| Formula | Symmetry | System | Method | Result |
|---|---|---|---|---|
| tetragonal O4Ru | I-42m | at 6 GPa | vdW-DF3-opt2 | softest optical mode frequency at q = 0 (negative if unstable) 164.5 cm^-1 |
| rhombohedral AlAs2B4P3 | R3m | at 1.5 GPa | revPBE0 | theoretical minimum vertical band gap 3.188 eV |
| rhombohedral B12CSi | R3m | - | PET-OMat-S (machine-learned potential) | GH 133.7 GPa; VRH Young's modulus 327.9 GPa; maximum zone-centre vibrational frequency of the computational cell 1049 cm^-1; Poisson's ratio (Hill) 0.227; isotropic aggregate VP 12.29 km/s; isotropic aggregate VS 7.309 km/s |
| rhombohedral InKO2 | R-3m | - | B3LYP | theoretical bandgap energy 3.85 eV |
| cubic MgRh2Si | Fm-3m | - | PBEsol | average DOS within approximately ±0.2 eV of the Fermi level 0.343 states/eV per atom; ⟨vF⟩ 4.431 10⁵ m/s; ħω_p (directional average) 4.622 eV; direction-averaged resistivity scaling figure of merit (ρ0λ) 17.29 10⁻¹⁶ Ω m² |
| Li2Ga | Cmcm | +2% uniaxial strain along [010] | r2SCAN | maximum distance from Ga to its first-shell neighbors 3.239 Å; mean transverse strain ε_trans -0.435 % |
| Sc6Sb2PS3 | C2/m | - | LDA | average DOS within approximately ±0.4 eV of the Fermi level 0.406 states/eV per atom |
| tetragonal NbVW | I4mm | with the lattice vectors of VCrW | r2SCAN | softest optical mode frequency at q = 0 (negative if unstable) 218.3 cm^-1 |